Computed values

With r²SCAN, we obtain for diffusion of the interstitial H along the Σ19 (331)[1-10] symmetric tilt grain boundary in diamond-cubic Si (charge 0) (remark: not checked against measurements) a migration barrier along [1-10] of 0.52 eV, a migration barrier along [11-6] of 0.65 eV, a migration barrier along the easiest direction, referenced to bulk of 0.13 eV and a migration barrier in the easiest direction minus the bulk's, plus the segregation energy of -0.31 eV.

Calculations on diffusion of the pair of substitutional Al and a vacancy on Ti sites along the Σ5 (310)[001] symmetric tilt grain boundary in rock-salt TiN with r²SCAN (remark: not checked against measurements) yield a migration barrier along [001] of 3.09 eV, a migration barrier along [1-30] of 2.65 eV, a migration barrier along the easiest direction, referenced to bulk of -1.16 eV and a migration barrier in the easiest direction minus the bulk's, plus the segregation energy of -1.37 eV.

With r²SCAN+rVV10, we obtain for diffusion of the Si vacancy in bulk Pnma NiSi (remark: the same calculation in r2SCAN missed its lab check) a diffusion barrier of 0.97 eV.